Calculated properties

NaCaScF6 in P-3 / r2SCAN meta-GGA / volume: 11.1 Å³/atom
AlFeSb2O8 in P2/m / HSE06 hybrid DFT / narrowing of the HSE06 gap on aligning the spins: 0.90 eV
AuCaSb in P63/mmc / r2SCAN meta-GGA / formation energy: -0.92 eV/atom
Gd5Mo2O12 in C2/m / DFT (PBE) / computed band gap: 0.14 eV